Calculated properties

Compound, Case, Theory, Remark, Result
Mo((CH3)3CN) adsorbed on Mo/N-terminated β-Mo2N(001), -, r²SCAN+rVV10//rev-vdW-DF2, the same calculation in rev-vdW-DF2 missed its lab check; the program warned about an electronic state, "formation energy relative to Mo(s), CH4(g), NH3(g) and H2(g) 3.46 eV"
one absorbed water molecule (undissociated or split into a hydroxyl pair) in amorphous InGaZnO4 prepared at a cooling rate of 270 K/ps, "at a site beside a void where it rests at charge 0 as two hydroxyls, with O bonded to Ga at 1.85 Å, In at 2.09 Å, and O bonded to Zn at 1.96 Å, Zn at 2.01 Å, Zn at 2.15 Å, Fermi level at the conduction band minimum, against water vapour", r2SCAN, "a learned potential made the glass; not checked against measurements, and a related check on crystals missed; without dispersion; one site in one model", "E_form, charge state 0 -2.05 eV"
Ru(cyclo[CH2CHCHCHCHCH])(C6H6)* on the Ru(10-11) surface, -, optB88-vdW//rev-vdW-DF2, the same calculation in rev-vdW-DF2 missed its lab check, formation energy referenced to solid Ru and gas-phase CH4 and H2 9.08 eV
NH surface species on C54-TiSi2(131) with Si and Ti in the outermost layer (axis lengths a < b < c), -, optB88-vdW//rev-vdW-DF2, the same calculation in rev-vdW-DF2 missed its lab check, "E_f (vs. NH3(g), H2(g)) -1.33 eV"
interstitial O in amorphous In-Ga-O with an In/Ga atomic ratio of 1/2, "at a site where it rests at charge 0 as a peroxide ion, with O bonded to Ga at 2.00 Å, In at 2.27 Å, and O bonded to Ga at 1.91 Å, Ga at 2.02 Å, Fermi level at the conduction band minimum, against ½O2", HSE06, "a learned potential made the glass; not checked against measurements, and a related check on crystals missed; one site in one model", "E_form, charge state 0 1.32 eV; E_form, charge state -2 -1.06 eV"
V_O near the a-HfO2/a-InGaZnO4 interface, "distance to interface 1 = 5.7 Å, in a-HfO2, Hf coordination number 3, E_F − E_VBM(a-InGaZnO4) = 0, μ from the O2 molecule", r2SCAN, one site in one model; a lower structure may be missing; not checked against measurements, E_form(q = +2) -1.40 eV
H interstitial in 2:2:1 (In:Ga:Zn) amorphous In-Ga-Zn oxide, "mean of 3 sites, hydroxyl O bonded to 1 Ga + 1 Zn, E_F = E_CBM, relative to ½H2", HSE06, a learned potential made the glass; not checked against measurements, "E_form, charge state +1 -0.85 eV"
atomic O adsorbate/W(110) system, -, optB88-vdW//rev-vdW-DF2, the same calculation in rev-vdW-DF2 missed its lab check, "E_f (vs. H2O(g), H2(g)) -1.93 eV"
an O vacancy near the interface of Hf0.5Zr0.5O2/SiO2 on Si(001), "0.1 Å into the amorphous Hf0.5Zr0.5O2 from interface 3, the second interface of SiO2 with Hf0.5Zr0.5O2, at a site bonded to 1 Si + 1 Zr, Fermi level at the VBM of Si, against O2 molecules", HSE06, one site in one model; not checked against measurements, E_form(q = +1) 6.75 eV; E_form(q = 0) 5.76 eV
Rh(C2H4)Cl2 adsorbed on the Rh(111) surface, -, optB88-vdW//rev-vdW-DF2, the same calculation in rev-vdW-DF2 missed its lab check, "formation energy relative to Rh(s), CH4(g), HCl(g) and H2(g) -0.28 eV"
V_O near the a-Al2O3/a-SiO2 interface, "distance to interface 1 = 5.9 Å, in a-SiO2, Si coordination number 2, E_F − E_VBM(a-Al2O3) = 0, μ from the O2 molecule", r2SCAN, one site in one model; not converged with the cell's size; not checked against measurements, E_form(q = +2) 3.37 eV; E_form(q = +1) 4.84 eV; E_form(q = -1) 11.08 eV; E_form(q = -2) 16.19 eV
interstitial F in amorphous In-Ga-Zn oxide (In:Ga:Zn = 2:1:1), "at a site where it rests at charge -1 as a fluoride ion, with F bonded to In at 2.21 Å, In at 2.25 Å, Fermi level at the conduction band minimum, against ½F2", HSE06, a learned potential made the glass; not checked against measurements; one site in one model; includes a lasting rearrangement of the glass, "E_form, charge state -1 -2.97 eV"